| Crystal | Space group | Functional | Absorption cross section per unit volume of a small sphere in water from 400 to 700 nm [μm²/μm³] | Absorption cross section per unit volume of a small sphere in water from 700 to 1350 nm [μm²/μm³] |
|---|---|---|---|---|
| silver gold indium antimonide AgAu7In2Sb2 | C2/m, #12 | r²SCAN | 17 | 2.0 |